First-principles data

- BiInK₂S₄ (No. 10): r2SCAN+rVV10 ⟨q_Bader⟩(K) 0.80 e, ⟨q_Bader⟩(Bi) 1.38 e, ⟨q_Bader⟩(In) 1.45 e, ⟨q_Bader⟩(S) -1.11 e
- C₃Sc₃Si (No. 63): r²SCAN ⟨q_Bader⟩(Sc) 1.71 e, ⟨q_Bader⟩(Si) 1.92 e, ⟨q_Bader⟩(C) -2.35 e
- CrMn2GaC (P4/mmm): r²SCAN ⟨q_Bader⟩(Cr) 0.77 e, ⟨q_Bader⟩(Mn) 0.70 e, ⟨q_Bader⟩(Ga) -0.44 e, ⟨q_Bader⟩(C) -1.74 e
- Al₄CuPdSc₂ (No. 38): r²SCAN ⟨q_Bader⟩(Sc) 1.51 e, ⟨q_Bader⟩(Pd) -3.44 e, ⟨q_Bader⟩(Cu) -2.55 e, ⟨q_Bader⟩(Al) 0.74 e
- CeCoO₈Pa₂ (No. 10): r2SCAN+U ⟨q_Bader⟩(Ce) 2.43 e, ⟨q_Bader⟩(Co) 1.45 e, ⟨q_Bader⟩(Pa) 2.98 e, ⟨q_Bader⟩(O) -1.23 e
- Sc6PdAs2S3 (C2/m): r²SCAN ⟨q_Bader⟩(Sc) 1.65 e, ⟨q_Bader⟩(Pd) -1.67 e, ⟨q_Bader⟩(As) -1.77 e, ⟨q_Bader⟩(S) -1.56 e
- F₆HgPdRb₂ (No. 225): r²SCAN ⟨q_Bader⟩(Rb) 0.92 e, ⟨q_Bader⟩(Hg) 1.30 e, ⟨q_Bader⟩(Pd) 1.30 e, ⟨q_Bader⟩(F) -0.74 e
- Fr3Pt2O4 (Cmcm): r²SCAN ⟨q_Bader⟩(Fr) 0.84 e, ⟨q_Bader⟩(Pt) 0.82 e, ⟨q_Bader⟩(O) -1.04 e
- Ag₃In₂Mg₃ (No. 59): r²SCAN ⟨q_Bader⟩(Mg) 1.49 e, ⟨q_Bader⟩(Ag) -1.08 e, ⟨q_Bader⟩(In) -0.63 e
- Br₄GdH₂Sc (No. 187): r2SCAN+rVV10 ⟨q_Bader⟩(Gd) 1.87 e, ⟨q_Bader⟩(Sc) 1.87 e, ⟨q_Bader⟩(H) -0.59 e, ⟨q_Bader⟩(Br) -0.64 e
- auerbakhite (As₂MnS₅Tl₂): r²SCAN ⟨q_Bader⟩(Tl) 0.60 e, ⟨q_Bader⟩(Mn) 1.29 e, ⟨q_Bader⟩(As) 0.80 e, ⟨q_Bader⟩(S) -0.82 e
- Fr2Hg3Sn2S8 (P-1): r2SCAN+rVV10 ⟨q_Bader⟩(Fr) 0.85 e, ⟨q_Bader⟩(Hg) 0.53 e, ⟨q_Bader⟩(Sn) 1.58 e, ⟨q_Bader⟩(S) -0.81 e
- C₁₁H₁₉N₃O₆ (No. 2): r2SCAN+rVV10 ⟨q_Bader⟩(C) 0.52 e, ⟨q_Bader⟩(H) 0.29 e, ⟨q_Bader⟩(O) -1.27 e, ⟨q_Bader⟩(N) -1.20 e
- Ni6InAs (P4/mmm): r²SCAN ⟨q_Bader⟩(Ni) -0.07 e, ⟨q_Bader⟩(In) 0.54 e, ⟨q_Bader⟩(As) -0.13 e
- La2NiPd3Ga2 (P3m1): r²SCAN ⟨q_Bader⟩(La) 1.52 e, ⟨q_Bader⟩(Ni) -0.54 e, ⟨q_Bader⟩(Pd) -0.90 e, ⟨q_Bader⟩(Ga) 0.09 e
- Sc6Os7Al16 (Fm-3m): r²SCAN ⟨q_Bader⟩(Sc) 1.48 e, ⟨q_Bader⟩(Os) -5.20 e, ⟨q_Bader⟩(Al) 1.72 e